AlZnCu2Sr2 [Ibam] was studied in r²SCAN, where its n(Cu 3d) per atom summed over filled states equals 9.8, its normalized first moment of the occupied Cu 3d projected density of states about EF equals -3.11 eV, its n(Zn 3d) per atom summed over filled states equals 10, its normalized first moment of the occupied Zn 3d projected density of states about EF equals -7.31 eV, its n(Al 3p) per atom summed over filled states equals 2.9 and its normalized first moment of the occupied Al 3p projected density of states about EF equals -2.68 eV.
Within r2SCAN+U, MgCoTeO6 [P312] is found to have a n(O 2p) per atom summed over filled states of 5.0 and a barycentre of the filled part of the O 2p band referenced to the valence band edge Ev of -2.78 eV.
NpCu2Ba2S5 [C2/m] was studied in r²SCAN, where its n(Ba 5p) per atom summed over filled states equals 6.0, its barycentre of the filled part of the Ba 5p band referenced to the valence band edge Ev equals -12.86 eV, its n(Cu 3d) per atom summed over filled states equals 9.7, its barycentre of the filled part of the Cu 3d band referenced to the valence band edge Ev equals -1.99 eV, its n(Np 6d) per atom summed over filled states equals 2.4 and its n(Np 5f) per atom summed over filled states equals 4.0.
Within r²SCAN, V13Cr3 [Amm2] is found to have a n(V 3d) per atom summed over filled states of 4.0, a normalized first moment of the occupied V 3d projected density of states about EF of -1.43 eV, a n(Cr 3d) per atom summed over filled states of 5.2 and a normalized first moment of the occupied Cr 3d projected density of states about EF of -1.80 eV.
Cr5Mo11 [Pm] was studied in r²SCAN, where its n(Mo 4d) per atom summed over filled states equals 5.2, its normalized first moment of the occupied Mo 4d projected density of states about EF equals -2.89 eV, its n(Cr 3d) per atom summed over filled states equals 5.0 and its normalized first moment of the occupied Cr 3d projected density of states about EF equals -2.35 eV.
Within r²SCAN, Ti6BAs2 [P-62m] is found to have a n(Ti 3d) per atom summed over filled states of 3.0, a normalized first moment of the occupied Ti 3d projected density of states about EF of -1.67 eV, a n(B 2p) per atom summed over filled states of 2.8, a normalized first moment of the occupied B 2p projected density of states about EF of -2.56 eV, a n(As 4s) per atom summed over filled states of 1.5 and a normalized first moment of the occupied As 4s projected density of states about EF of -12.09 eV.
Ag4In [Fdd2] was studied in r²SCAN, where its n(Ag 4d) per atom summed over filled states equals 9.8, its normalized first moment of the occupied Ag 4d projected density of states about EF equals -4.93 eV, its n(In 5s) per atom summed over filled states equals 1.4, its normalized first moment of the occupied In 5s projected density of states about EF equals -5.84 eV, its n(In 5p) per atom summed over filled states equals 2.7 and its normalized first moment of the occupied In 5p projected density of states about EF equals -3.09 eV.
OsRbCs2O4 [C2] was studied in r²SCAN, where its n(O 2p) per atom summed over filled states equals 5.0 and its barycentre of the filled part of the O 2p band referenced to the valence band edge Ev equals -3.90 eV.
Within r²SCAN, Ca3Ga4Ge4 [C2/m] is found to have a n(Ga 4s) per atom summed over filled states of 1.2, a normalized first moment of the occupied Ga 4s projected density of states about EF of -6.48 eV, a n(Ga 4p) per atom summed over filled states of 2.3, a normalized first moment of the occupied Ga 4p projected density of states about EF of -3.76 eV, a n(Ge 4s) per atom summed over filled states of 1.4 and a normalized first moment of the occupied Ge 4s projected density of states about EF of -8.96 eV.
InIrLa [C2/m] was studied in r²SCAN, where its n(In 5s) per atom summed over filled states equals 1.1, its normalized first moment of the occupied In 5s projected density of states about EF equals -5.90 eV, its n(In 5p) per atom summed over filled states equals 2.1 and its normalized first moment of the occupied In 5p projected density of states about EF equals -2.39 eV.
double perovskite RuYbBa2O6 was studied in r²SCAN, where its n(Ru 4d) per atom summed over filled states equals 5.5, its barycentre of the filled part of the Ru 4d band referenced to the valence band edge Ev equals -4.21 eV, its n(O 2p) per atom summed over filled states equals 5.0 and its barycentre of the filled part of the O 2p band referenced to the valence band edge Ev equals -2.63 eV.
Ti4CoPd3 [P4/mmm] was studied in r²SCAN, where its n(Ti 3d) per atom summed over filled states equals 2.9, its normalized first moment of the occupied Ti 3d projected density of states about EF equals -1.99 eV, its n(Co 3d) per atom summed over filled states equals 7.8, its normalized first moment of the occupied Co 3d projected density of states about EF equals -2.69 eV, its n(Pd 4d) per atom summed over filled states equals 9.2 and its normalized first moment of the occupied Pd 4d projected density of states about EF equals -3.88 eV.
Within r²SCAN, NpAg2Tl2S4 [C2/m] is found to have a n(Tl 6s) per atom summed over filled states of 1.9, a barycentre of the filled part of the Tl 6s band referenced to the valence band edge Ev of -4.66 eV, a n(Tl 6p) per atom summed over filled states of 0.9, a n(Ag 4d) per atom summed over filled states of 9.7, a barycentre of the filled part of the Ag 4d band referenced to the valence band edge Ev of -3.85 eV and a n(Np 6d) per atom summed over filled states of 2.3.
RaTeSe2 [Pm] was studied in r2SCAN+rVV10, where its n(Te 5s) per atom summed over filled states equals 1.9, its normalized first moment of the occupied Te 5s projected density of states about EF equals -11.36 eV, its n(Te 5p) per atom summed over filled states equals 3.9, its normalized first moment of the occupied Te 5p projected density of states about EF equals -3.21 eV, its n(Se 4p) per atom summed over filled states equals 4.8 and its normalized first moment of the occupied Se 4p projected density of states about EF equals -2.65 eV.
Ba3PN [P63/mmc] was studied in r2SCAN+rVV10, where its n(Ba 5p) per atom summed over filled states equals 5.9, its barycentre of the filled part of the Ba 5p band referenced to the valence band edge Ev equals -13.15 eV, its n(P 3p) per atom summed over filled states equals 4.8, its barycentre of the filled part of the P 3p band referenced to the valence band edge Ev equals -1.01 eV, its n(N 2p) per atom summed over filled states equals 4.7 and its barycentre of the filled part of the N 2p band referenced to the valence band edge Ev equals -1.30 eV.
BaSb [Pbca] was studied in r2SCAN+rVV10, where its n(Ba 5p) per atom summed over filled states equals 6.0, its barycentre of the filled part of the Ba 5p band referenced to the valence band edge Ev equals -13.71 eV, its n(Sb 5s) per atom summed over filled states equals 1.8, its barycentre of the filled part of the Sb 5s band referenced to the valence band edge Ev equals -8.42 eV, its n(Sb 5p) per atom summed over filled states equals 4.4 and its barycentre of the filled part of the Sb 5p band referenced to the valence band edge Ev equals -1.59 eV.
Within r²SCAN, Cd4ZnO5 [R3m] is found to have a n(Cd 4d) per atom summed over filled states of 9.9, a barycentre of the filled part of the Cd 4d band referenced to the valence band edge Ev of -6.60 eV, a n(Zn 3d) per atom summed over filled states of 9.9, a barycentre of the filled part of the Zn 3d band referenced to the valence band edge Ev of -4.73 eV, a n(O 2p) per atom summed over filled states of 5.3 and a barycentre of the filled part of the O 2p band referenced to the valence band edge Ev of -2.17 eV.
Within r²SCAN, HgCsHF6 [Cm] is found to have a n(F 2p) per atom summed over filled states of 5.6 and a barycentre of the filled part of the F 2p band referenced to the valence band edge Ev of -2.37 eV.
MoZr2Ge6 [C222] was studied in r²SCAN, where its n(Ge 4p) per atom summed over filled states equals 2.6 and its normalized first moment of the occupied Ge 4p projected density of states about EF equals -3.58 eV.
Cs3Hg2F9 [P-3m1] was studied in r²SCAN, where its n(Cs 5p) per atom summed over filled states equals 6.0, its barycentre of the filled part of the Cs 5p band referenced to the valence band edge Ev equals -5.26 eV, its n(Hg 5d) per atom summed over filled states equals 9.6, its barycentre of the filled part of the Hg 5d band referenced to the valence band edge Ev equals -5.19 eV, its n(F 2p) per atom summed over filled states equals 5.7 and its barycentre of the filled part of the F 2p band referenced to the valence band edge Ev equals -2.24 eV.
AlInZn3O6 [R3m] was studied in r²SCAN, where its n(Al 3p) per atom summed over filled states equals 0.7, its barycentre of the filled part of the Al 3p band referenced to the valence band edge Ev equals -4.70 eV, its n(O 2p) per atom summed over filled states equals 5.2 and its barycentre of the filled part of the O 2p band referenced to the valence band edge Ev equals -2.99 eV.
Within r²SCAN, Mg2ZnGa [P4/mmm] is found to have a n(Zn 3d) per atom summed over filled states of 10, a normalized first moment of the occupied Zn 3d projected density of states about EF of -7.69 eV, a n(Ga 4s) per atom summed over filled states of 1.7, a normalized first moment of the occupied Ga 4s projected density of states about EF of -6.12 eV, a n(Ga 4p) per atom summed over filled states of 3.1 and a normalized first moment of the occupied Ga 4p projected density of states about EF of -3.05 eV.
HoNaS2 [R-3m] was studied in r²SCAN, where its n(Ho 5d) per atom summed over filled states equals 1.8, its n(S 3p) per atom summed over filled states equals 4.9 and its barycentre of the filled part of the S 3p band referenced to the valence band edge Ev equals -1.58 eV.
Sn4In3MgSr2 [P-4m2] was studied in r²SCAN, where its n(In 5s) per atom summed over filled states equals 1.2, its normalized first moment of the occupied In 5s projected density of states about EF equals -6.11 eV, its n(In 5p) per atom summed over filled states equals 2.2, its normalized first moment of the occupied In 5p projected density of states about EF equals -3.75 eV, its n(Sn 5s) per atom summed over filled states equals 1.5 and its normalized first moment of the occupied Sn 5s projected density of states about EF equals -7.42 eV.